Calculated properties

wurtzite AlN with In on 4.17% of the cation sites and La on 4.17% of the cation sites, stress-free, one quasi-random Al44In2La2N48 cell, uniform polarization reversal through the layered hexagonal structure by GGA-PBEsol (remark: the same calculation in r2SCAN+rVV10 missed its lab check; real films switch at far lower fields) => intrinsic coercive field for forward switching, from the steepest slope of the energy path 29.1 MV/cm, intrinsic coercive field for backward switching, from the steepest slope of the energy path 28.7 MV/cm
Mg-doped polar orthorhombic HfO₂ (Pca2₁) with Mg on 3.12% of cation sites and charge-compensating vacancies on 1.56% of O sites, (001) layer under equibiaxial strain of +2%, one Hf₃₁MgO₆₃ special quasi-random cell, domain-wall-free switching through Pbcm with oxygen displaced across the cation layers by r2SCAN+rVV10 (remark: this method missed its lab check; real films switch at far lower fields) => intrinsic coercive field for forward switching, from the steepest slope of the energy path 16.8 MV/cm, intrinsic coercive field for backward switching, from the steepest slope of the energy path 16.8 MV/cm
Sc-doped polar orthorhombic HfO₂ (Pca2₁) with Sc on 6.25% of cation sites and charge-compensating vacancies on 1.56% of O sites, (111) layer under equibiaxial strain of -1%, one Hf₃₀Sc₂O₆₃ special quasi-random cell, domain-wall-free switching through Pbcm with oxygen displaced across the cation layers by GGA-PBEsol (remark: the same calculation in r2SCAN+rVV10 missed its lab check; real films switch at far lower fields) => intrinsic coercive field for forward switching, from the steepest slope of the energy path 18.9 MV/cm, intrinsic coercive field for backward switching, from the steepest slope of the energy path 19.4 MV/cm
oxygen-deficient ferroelectric o-phase ZrO₂ (Pca2_1), uncompensated, O-site vacancy fraction 3.12%, film normal (111), 0% biaxial strain, Zr₃₂O₆₂ supercell, collective polarization reversal by polar-spacer layer role swap by r²SCAN (remark: the same calculation in r2SCAN+rVV10 missed its lab check; real films switch at far lower fields) => intrinsic coercive field for forward switching, from the steepest slope of the energy path 10.9 MV/cm, intrinsic coercive field for backward switching, from the steepest slope of the energy path 7.2 MV/cm
wurtzite AlN with As on 2.08% of the anion sites, stress-free, Al48N47As cell, uniform polarization reversal through the layered hexagonal structure by LDA (remark: the same calculation in r2SCAN+rVV10 missed its lab check; real films switch at far lower fields) => intrinsic coercive field for forward switching, from the steepest slope of the energy path 28.6 MV/cm, intrinsic coercive field for backward switching, from the steepest slope of the energy path 28.6 MV/cm
Pca2₁ ZrO₂ with Ba on 3.12% and Mo on 3.12% of the cation sites, no applied stress, one quasirandom Zr₃₀BaMoO₆₄ supercell, single-domain homogeneous reversal by way of the T phase (P4_2/nmc) by r²SCAN (remark: the same calculation in r2SCAN+rVV10 missed its lab check; real films switch at far lower fields) => intrinsic coercive field for forward switching, from the steepest slope of the energy path 7.4 MV/cm, intrinsic coercive field for backward switching, from the steepest slope of the energy path 6.6 MV/cm
polar orthorhombic (Pca21) HfO2 with Y on 12.5% of the cation sites and compensating vacancies on 3.12% of the O sites, (111) film at 0% biaxial strain, one quasi-random Hf28Y4O62 cell, uniform polarization reversal with oxygen crossing the cation planes, through Pbcm by r2SCAN+rVV10 (remark: this method missed its lab check; real films switch at far lower fields) => intrinsic coercive field for forward switching, from the steepest slope of the energy path 23.6 MV/cm, intrinsic coercive field for backward switching, from the steepest slope of the energy path 29.6 MV/cm
Pca2₁ ZrO₂ with Ba on 3.12% and W on 3.12% of the cation sites, zero stress, single Zr₃₀BaWO₆₄ SQS cell, homogeneous polarization switching with polar and spacer layers interchanged by LDA (remark: the same calculation in r2SCAN+rVV10 missed its lab check; real films switch at far lower fields) => intrinsic coercive field for forward switching, from the steepest slope of the energy path 9.0 MV/cm, intrinsic coercive field for backward switching, from the steepest slope of the energy path 9.3 MV/cm